compound & symmetry & case & theory & remark & result \\
\hline
zinc blende gallium antimonide & - & Pd at an interstitial site (Pdᵢ) & DD-RSH-CAM & a lower state may be missing; a further charge may be stable; this method missed its lab check & only stable charge 0.00 e \\
Nb2N & P-31m & Zn on Nb's site & r²SCAN & not checked against measurements & solution energy (against bulk Zn and bulk Nb) 2.27 eV \\
gas-phase dissociation Pt(CO)2(NCMe) → Pt(CO)(NCMe) + CO & - & NCMe: acetonitrile & ωB97M-V//ωB97X-D3(BJ) & not checked against measurements & bond dissociation energy at 0 K 0.69 eV \\
the reaction MoO2(acac)2* → MoO2(CH3C(O)CHC(CH2)O)(acac)* + H* on Mo(321) precovered with 5.4 Si per nm² & - & 1.67 nm² cell, acac: acetylacetonate & r²SCAN+rVV10//rev-vdW-DF2 & the same calculation in rev-vdW-DF2 missed its lab check on clean surfaces' barriers & activation barrier from the adsorbed reactant 0.50 eV; energy of the transition state relative to the gas-phase reactant -4.00 eV \\
elementary step SiH₂Cl₂* → SiHCl₂* + H* on the Si termination of CoSi₂(111) at 5.4 nm⁻² Co precoverage & - & in-plane cell area 1.12 nm² & RPBE//rev-vdW-DF2 & - & reverse activation barrier from the separately adsorbed products 0.05 eV; energy of the transition state relative to the gas-phase reactant -1.39 eV \\
AlN in the NaCl (B1) structure containing 4.17% indium and 4.17% yttrium on the metal sites & - & stress-free, Al₄₄In₂Y₂N₄₈ SQS supercell, one configuration & r²SCAN+rVV10 & - & effective coordination number of Al 5.9; mean bond length of Al 2.037 Å; effective coordination number of Y 6.0; mean bond length of Y 2.224 Å; effective coordination number of In 6.0; mean bond length of In 2.184 Å \\
clean Ru(0001) surface & - & band of the antisymmetric N-C stretch of CH3 bonded to N (mixed with the rock of CH3 bonded to N; the 2nd highest in wavenumber of 3 such; one mode per cell) at the reacting site after the step Ti(NMe2)4 → Ti(NMe2)3* + NMe2*, in-plane cell area of 1.0 nm² & GGA-PBEsol & not checked against measurements; the product may have lower forms & infrared intensity (per cell, field normal to the surface) 0.2 km/mol \\
perovskite-type SrHfO₃ co-doped on the Hf sublattice with 1 In and 1 Ta per 8 formula units & - & lowest-energy arrangement identified, zero stress, space group P-1 & GGA-PBEsol & not checked against measurements & lowest zone-center optical phonon (40-atom cell, no LO-TO splitting) 64 cm-1; highest zone-center optical phonon (40-atom cell, no LO-TO splitting) 810 cm-1 \\
clean Si(100)-p(2×2) surface with asymmetric dimers & - & C atom (bonded to 3 H and C; one of 6 alike) of intact adsorbed SiH2(NHtBu)2, 0.42 nm⁻² coverage & r²SCAN on r²SCAN+rVV10 geometries & at best metastable, as a reacted form is lower & Bader charge of C (ground state) 0.04 e; Bader charge of C (with the core hole, counting its charge) -1.07 e; adsorbate's gain of Bader electrons with the core hole (which overstates the charge transfer) 0.14; range of the initial-state C 1s shifts over the like atoms (highest less lowest) 0.43 eV \\
amorphous 10:1:1 indium-gallium-zinc oxide & - & H atom (neighbours Ga at 1.79 Å (which has 4 O), Zn at 2.03 Å (4 O), In at 2.20 Å (5 O); nearest O at 2.51 and 2.55 Å) at an O vacancy holding one H (charge +1; as H on metal; the missing O was bonded to 1 In, 1 Ga and 1 Zn; nearest metals Ga at 1.8 Å, Zn at 2.0 Å, In at 2.2 Å, In at 3.3 Å and In at 3.7 Å) & HSE06 on r²SCAN geometries & such values missed their lab check, which had only other elements; a learned potential made the glass; the structure isn't a minimum in HSE06 & quadrupole coupling C_Q of ²H 0.042 MHz; field-gradient asymmetry η 0.55 \\
low quartz (silica) & - & Na at an interstitial site complexed with Zr on the Si site (Naᵢ–Zr(Si)), charge 0, spin 1/2, about C1 symmetry, nucleus: O with 2 Si at 1.62 to 1.63 Å, 3.32 Å from the atom with the most spin & HSE06 & this charge is never the stable one & net p spin on the atom (in its PAW sphere) 0.005 electrons \\
adsorbate-free wurtzite-structure ZnO(10-10) & - & ordered monolayer of the phosphonic acid C11H25O3P (R-PO(OH)2 → RPO3H* + H*, R = undecyl, H* on a surface anion), 2-molecule cell, 2.39 molecules/nm² & r²SCAN+rVV10 on rev-vdW-DF2 geometries & this kind of calculation missed its lab check; such changes were mostly too negative; protons moved, so the layer isn't quite the equation's product & change in work function on coating (the step in the vacuum level, with no band bending) -0.06 eV \\
intergranular diffusion of Sb along the Σ5 (210)[001] symmetrical tilt boundary in fcc Rh & - & - & RPBE & the same calculation in r2SCAN missed its lab check & migration barrier of the pair of substitutional Sb and a vacancy on Rh sites (along [001]) 1.38 eV; migration barrier of the pair of substitutional Sb and a vacancy on Rh sites (along [1-20]) 1.92 eV; migration barrier of the Sb interstitial or interstitialcy (along [001]) 1.07 eV; migration barrier of the Sb interstitial or interstitialcy (along [1-20]) 1.57 eV \\
the gas-phase oxidative addition RhH(PF3)3 + H2 → RhH3(PF3)3 & - & - & ωB97X-D3(BJ) & - & reaction entropy at 298 K and 1 bar -129.3 J/(mol K); zero-point contribution to the reaction enthalpy 17.9 kJ/mol \\
the reaction CH3C(CH2)NCHCH* → CH2C(CH2)NCHCH* + H* on Ni/Si-terminated NiSi(010) (axes b < a < c) & - & - & optB88-vdW//rev-vdW-DF2 & the same calculation in rev-vdW-DF2 missed its lab check & activation barrier from the adsorbed reactant 0.80 eV \\
gaseous SnMe2 & - & name: dimethyltin & binary-encounter-Bethe (BEB) theory on Hartree-Fock orbitals with an ωB97M-V threshold & this method missed its lab check & peak total electron-impact ionization cross section 10.8 Å² \\
BPSG oxide with atomic ratios B/Si = 3/14 and P/Si = 2/14 (simulation cell Si₂₈B₆P₄O₇₅) & - & reaction B-O + CH3OH → B-OCH3 + H-O of one molecule with one B-O bond, at a single typical bond 1.35 Å long, where the attacked boron has 3 B–O bonds and the leaving oxygen has 1 O–B and 1 O–Si bonds 149° apart & r²SCAN on r²SCAN+rVV10 geometries & not checked against measurements; the glass is a bond-switching model; the energy may include a settling of the glass & energy of the molecule beside the bond before it reacts (relative to the free gas and the empty glass) 0.32 eV \\
4H-SiC with a nitrided SiO₂ dielectric on its polar faces & - & Si atom (bonded to 1 H at 1.47 Å, 2 O at 1.63 to 1.64 Å and 1 N at 1.72 Å; bonded to the added H; 1.8 Å into the amorphous SiO2 from the interface at the Si face (0001) of 4H-SiC) at an O vacancy with added H (charge -1; 1.6 Å into the amorphous SiO2 from the interface at the Si face (0001) of 4H-SiC) in a stack & HSE06 ΔSCF & atoms' shifts narrowly missed their lab check; one small model of the interface; a lower structure may be missing; the frozen core made Si's shifts 12% too large in test molecules & core-level Si 2p binding-energy shift (relative to the same atom without the defect) -1.09 eV \\
Cu diffusion along the coincidence interface of Rh(111) with Si-terminated 3C-SiC(111) & - & matched at 4:3 surface cells, rotated by 30°, SiC strained by 0.7% and 0.7% & r²SCAN & this method missed its lab check; an idealized interface & migration barrier of the pair of substitutional Cu and a vacancy on Rh sites (along [-101]) 1.46 eV; migration barrier of the pair of substitutional Cu and a vacancy on Rh sites (along [1-21]) 1.46 eV \\
one Sc atom on free-standing monolayer 1T-PtSe2 with two Se vacancies, one in each face and as close as they can be & - & - & r²SCAN+rVV10 & this method missed its lab check; a lower state that displaces an atom of the sheet isn't counted & binding energy (at its deepest site, against the free atom, positive if bound) 6.78 eV; energy relative to bulk Sc (at its deepest site) -2.58 eV; energy relative to an adatom on the pristine sheet (at its deepest site) -2.32 eV \\
clean AlN(10-10) surface & - & C atom (in C5H2F5O2; bonded to 3 F and C) of reacted hexafluoroacetylacetone (enol) (split into C5H2F5O2 (on Al and N) and F (on Al)), 1.08 nm⁻² coverage & PBEsol ΔSCF on r²SCAN+rVV10 geometries & its lab check passed, but had no case like this; other products may be lower; less sure, as electrons probably drifted into a level that the hole pulls down & core-level C 1s binding energy (from the vacuum level of the adsorbate-free surface, calibrated to one measured line) 297.10 eV \\
monoclinic zirconia & P2₁/c & Ta on the Zr site complexed with Sr on the Zr site (TaZr–SrZr), charge -2, spin 1/2, about C1 symmetry, nucleus: Zr with 7 O at 1.99 to 2.32 Å, 3.92 Å from the atom with the most spin & DD-PBE0 on HSE06 geometries & hardly checked against measurements for such a metal; the isotropic part lacks core polarization & axial ⁹¹Zr hyperfine coupling b (A∥ = a + 2b) 1.27 MHz \\
HCOOH(ad) → COOH(ad) + H(ad) on Cp/Ir(111) (Cp precoverage 1.9 × 10¹⁴ cm⁻²) & - & in-plane cell area 1.61 nm² & rev-vdW-DF2 & not checked against measurements; the layer has a lower arrangement that the search missed & reaction energy (each species adsorbed separately) -0.86 eV \\
amorphous In-Ga oxide (In:Ga = 3:1) & - & O atom (bonded to 3 In; 2.62 Å from the defect) at an O vacancy (charge 0; the missing O was bonded to 2 In and 2 Ga; nearest metals Ga at 1.7 Å, In at 2.3 Å, Ga at 2.4 Å, In at 2.5 Å and Ga at 3.5 Å) & HSE06 on r²SCAN geometries & such values missed their lab check; a learned potential made the glass; the structure isn't a minimum in HSE06; it may ionize in a larger cell & quadrupole coupling C_Q of ¹⁷O 4.80 MHz \\